Computed values

| Crystal | Symmetry | Functional | Result |
|---|---|---|---|
| monoclinic La4Rh2Au5 | P2/m, #10 | DFT (r2SCAN) | bare plasma frequency ω_pl 2.79 eV; rms Fermi velocity ⟨v_F²⟩^(1/2) 4.11 ×10⁵ m/s; bulk resistivity × electron mean free path 28.3 ×10⁻¹⁶ Ω m²; smallest principal plasma frequency 2.23 eV; ħω_p (max) 3.43 eV; ρλ along the most favorable axis 21.2 ×10⁻¹⁶ Ω m² |
| CeSF | P4/nmm | DFT (r2SCAN) | average Bader charge of Ce 2.07 e; average Bader charge of S -1.24 e; average Bader charge of F -0.83 e |
| tetragonal TiFe2Pt9 | P4/mmm, #123 | DFT (r2SCAN) | average volume per atom 15 A^3/atom |
| orthorhombic FeWO3F2 | Cmcm, #63 | hybrid DFT (HSE06) | calculated E_g 2.5 eV |